Calculated properties

At the DFT (PBEsol) level, Si at the Σ19 (116)[1-10] STGB in bcc Mo (one impurity atom per 0.61 nm²) (remark: the same calculation in r2SCAN missed its lab check) shows a segregation energy at the most stable site, relative to a substitutional site in bulk Mo (negative = favorable segregation) of -1.51 eV.